Task: estimate the DD-RSH-CAM result for a nitrogen-for-oxygen substitution (N_O) (3-fold site) in C3FLa2NaO9 in P-6m2 (1 out of 27).
Answer: calculated widest gap in the density of states around EF 6.429 eV, calculated gap between the highest occupied and lowest unoccupied levels 6.429 eV, total spin moment per cell 1 Bohr magnetons and max. atomic spin moment ms 0.484 Bohr magnetons

Q: What does PBEsol+D3(BJ) give for NaLi2InF6 in R3?
A: The calculated widest gap in the density of states around EF is 5.217 eV and the calculated gap between the highest occupied and lowest unoccupied levels is 5.217 eV.